[AM05] Mg2Ga2AlVS6Se2 (Cm) (remark: doubtful: it includes the strain energy of another functional's geometry): mixing energy relative to MgGaAlS3Se and MgGaVS3Se in the Cm structure = -0.289 meV atom⁻¹